cesium nitrite in Imm2; r2SCAN+rVV10; net moment 0.00 μB per atom